Simulation summary

* rubidium vanadium(III) diphosphate (P21/c, no. 14): r2SCAN+U Pugh's ductility index (B/G) 1.43, longitudinal speed of sound 5.86 km/s, shear wave velocity 3.52 km/s, average sound speed v_avg 3.90 km/s, Debye temperature 485 K, κ_ph,min 1.3 W m⁻¹ K⁻¹
* NaEuHgSb (F-43m, no. 216): r2SCAN+rVV10 shortest Eu–Hg distance 3.30 Å, shortest Na–Hg distance 3.30 Å, shortest Na–Sb distance 3.30 Å
* Ti5Fe4Pd (P4/mmm): r²SCAN plasma energy 3.39 eV, r.m.s. Fermi speed 3.10 ×10⁵ m/s, resistivity–mean free path product (ρλ) 16.2 ×10⁻¹⁶ Ω m², lowest plasma frequency ω_p 0.98 eV, max. plasma freq. 4.10 eV, product of resistivity and electron mean free path along the most favourable axis 11.3 ×10⁻¹⁶ Ω m²
* In2ZrI4Cl2 (C2/m): r2SCAN+rVV10 average QTAIM charge of In 0.71 e, average QTAIM charge of Zr 2.18 e, average QTAIM charge of I -0.56 e, average QTAIM charge of Cl -0.69 e
* CaPd4As2 (Cmmm): r²SCAN unscreened Drude plasma energy 4.19 eV, smallest principal value of unscreened ħω_p 4.01 eV, lowest plasmon frequency 13.10 eV, Q_LSP (−ε′/ε″) at 633 nm 0.19, absorptance averaged over the solar spectrum in the opaque limit 41 %, daylight transmittance of a 10 nm film 34 %
* Y8Ge3CTe4 (R-3m, no. 166): r2SCAN+rVV10 absorptance averaged over the solar spectrum in the opaque limit 62 %, daylight transmittance of a 10 nm film 43 %, energy width ΔE of the hyperbolic window 0.00 eV, interband ε_2 averaged over 800–2500 nm 11
* Tm(OH)2Br (P21/m, no. 11): r2SCAN+rVV10 shifted to the HSE06 gap (remark: 4f levels left out) E_onset (direct absorption, α = 1/μm) 5.82 eV, calculated blueshift of the absorption onset from the bandgap 0.54 eV, E_onset (direct absorption, α = 10/μm) 6.19 eV, α_direct at λ = 589 nm 0.00 per μm, ideal solar cell efficiency for a 0.5 μm thick absorber with direct absorption only 0.0 %
* Sr2Ir2Zn (Immm, no. 71): r²SCAN size of the Zn NMR quadrupolar coupling C_Q 25.9 MHz, highest Zn NQR frequency 6.92 MHz
* Sr8PtAg2 (C2/m): r²SCAN total DOS at the Fermi energy calculated with SOC 0.73 per eV per atom
* CdCl2-type cobalt chloride (R-3m, no. 166): HSE06 size of the largest magnetic moment inside any cobalt atomic sphere 2.68 μ_B, size of the largest magnetic moment inside any chlorine atomic sphere 0.11 μ_B; vs lab value: ordered moment 3.1 μB (rhombohedral, for Co, neutron diffraction)
* FrCe2Br8 (P-1, no. 2): r2SCAN+U V_zz(Fr) 11.8 ×10²¹ V/m², electric field gradient asymmetry η at the francium nucleus 0.58
* MgHf6Rh5 (Immm, no. 71): r²SCAN V_zz(Mg) -0.68 ×10²¹ V/m², electric field gradient asymmetry η at the magnesium nucleus 0.63, size of the Mg NMR quadrupolar coupling C_Q 3.29 MHz, highest Mg NQR frequency 0.924 MHz
* Sr2Pd3CuGe4 (P-4m2): r²SCAN energy width ΔE of the hyperbolic window 0.00 eV, interband ε_2 averaged over 800–2500 nm 20
* Dy2HfS5 (Pnma, no. 62): r²SCAN shortest Hf–S distance 2.51 Å, shortest Dy–S distance 2.81 Å
* Ca2MnV2O8·2H2O (P-1): r2SCAN+U depth of the other spin channel's band edge below the valence band maximum 1.63 eV, CBM offset between the two spin channels 0.08 eV
* CaLaTe2 (R-3m, no. 166): r2SCAN+rVV10 maximum ρλ over the transport axes 28.1 ×10⁻¹⁶ Ω m²